[PBEsol] orthorhombic Co3Pd (Pmmm, No. 47): calculated band gap = 0.00 eV